formula & space group & functional & remark & electron-phonon coupling λ \\
\hline
LiYCu$_2$Ge$_2$ & P$\bar{3}$m1 & linear response in r²SCAN & - & 0.39 \\
Ti4CN3 & R-3m & linear response in PBEsol & - & 0.54 \\
YRuB$_2$ & Pnma & linear response in PBEsol & - & 0.97 \\
Ti2Tc3 & I4/mmm & linear response in r²SCAN & - & 0.20 \\
NaHg$_7$ & Fm$\bar{3}$m & linear response in PBEsol & relaxed again to a volume 9% smaller than its try's & 1.27 \\
Ba$_2$Zn & I4/mmm & linear response in r²SCAN & - & 0.49 \\
V4C3 & Cmmm & linear response in r²SCAN & - & 0.49 \\
Ti$_2$CuSi$_2$ & C2/m & linear response in r²SCAN & - & 0.29 \\